DFT results

According to GGA-PBEsol, the band of the in-plane vibration of H bonded to three Ru (the lower in wavenumber of 2 such; one mode per cell) at the reacting site before the step OMe* + H* → MeOH (earlier: MeOH dissociates at a bond to H) on bare Ru(0001) (1.0 nm² cell) (remark: not checked against measurements) has an IR band intensity per simulation cell (electric field along the surface normal) of 0.1 km/mol. At the GGA-PBEsol level, Re vacancy in Al6Re (Cmcm) (remark: the same calculation in r2SCAN missed its lab check on diffusion in compounds; a lower path may exist; may not be converged with the cell's size) shows a migration energy along a of 4.13 eV, an Ea for diffusion ∥ a, including the formation energy, stoichiometric material at 300 °C of 5.35 eV, an Em along b of 4.13 eV, an activation energy for diffusion along b (formation + migration), stoichiometric crystal at 300 °C of 5.35 eV, a migration energy Em (∥ c) of 4.27 eV and an activation energy for diffusion along c (formation + migration), stoichiometric crystal at 300 °C of 5.50 eV.